Simulation summary

| Formula | Symmetry | Functional | Remark | E_f [eV/atom] |
|---|---|---|---|---|
| Ni2In | Fd-3m, cubic | DFT-PBEsol | - | -0.05 |
| KRbCdZn2Se4 | Cm | optB88-vdW | doubtful: it includes the strain energy of another functional's geometry | -0.90 |